When rock-salt MgO with 1 Al on Mg sites and 1 N on O sites in a 16-formula-unit supercell (lowest-energy configuration in the search, zero-stress geometry, symmetry I4mm) is calculated with r2SCAN+rVV10 (remark: not checked against measurements), the relative contribution of N orbitals to the VB edge is 0.58, the relative contribution of O orbitals to the VB edge is 0.33, the relative contribution of Mg orbitals to the VB edge is 0.09, the CBM O fraction is 0.48, the CBM Mg fraction is 0.43 and the CBM Al fraction is 0.06.